DFT results

When CuGe2As3 (Cc) is calculated with r²SCAN, the states at the Fermi level is 0.028 per eV per atom.

When In2Sc (I4_1/amd) is calculated with r²SCAN, the states at the Fermi level is 0.56 per eV per atom.

We ran r²SCAN on TaLa6O12 (R-3) and found that its states at the Fermi level is 0.52 per eV per atom.

We ran r²SCAN on Ga5Rh6Sc (Cmmm) and found that its states at the Fermi level is 0.31 per eV per atom.

When CrPd5Pt2 (Pbam) is calculated with r²SCAN, the states at the Fermi level is 1.37 per eV per atom.

We ran r²SCAN on V4Ga3Al (Pm) and found that its states at the Fermi level is 0.34 per eV per atom.

When Ir2CuSn (Fm-3m) is calculated with r²SCAN, the states at the Fermi level is 0.31 per eV per atom.

We ran r²SCAN on NiFe3Si (P2_13) and found that its states at the Fermi level is 0.71 per eV per atom.

We ran r²SCAN on Ga3Ti5S (P6_3/mcm) and found that its states at the Fermi level is 0.57 per eV per atom.

When Ga3IrY (Pm-3m) is calculated with r²SCAN, the states at the Fermi level is 0.40 per eV per atom.

When ZnSbF6 (R-3) is calculated with r²SCAN, the states at the Fermi level is 0.30 per eV per atom.

We ran r²SCAN on PdIr4B4 (P-1) and found that its states at the Fermi level is 0.33 per eV per atom.

When RhCo2Ti3 (P4/mmm) is calculated with r²SCAN, the states at the Fermi level is 0.72 per eV per atom.

When PtNb5Ti6 (Immm) is calculated with r²SCAN, the states at the Fermi level is 1.45 per eV per atom.

When RuVTi2 (P4/mmm) is calculated with r²SCAN, the states at the Fermi level is 0.70 per eV per atom.

When In4PdRhSr2 (Amm2) is calculated with r²SCAN, the states at the Fermi level is 0.43 per eV per atom.

We ran r²SCAN on Cu5Si (Cmmm) and found that its states at the Fermi level is 0.29 per eV per atom.

We ran r²SCAN on Cu5Co2La5 (C2/m) and found that its states at the Fermi level is 0.83 per eV per atom.

We ran r²SCAN on LaYCuAg (P4mm) and found that its states at the Fermi level is 0.72 per eV per atom.

We ran r2SCAN+rVV10 on BaSn4Sb2 (R-3m) and found that its states at the Fermi level is 0.35 per eV per atom.

We ran r²SCAN on AuAg2Sr5 (I4/mcm) and found that its states at the Fermi level is 0.57 per eV per atom.

We ran r2SCAN+rVV10 on Sr3Rh4Bi4 (I-43m) and found that its states at the Fermi level is 0.42 per eV per atom.

When SnRu5Hf4 (P4/mmm) is calculated with r²SCAN, the states at the Fermi level is 0.13 per eV per atom.

We ran r²SCAN on InZnNi6 (P4/mmm) and found that its states at the Fermi level is 0.63 per eV per atom.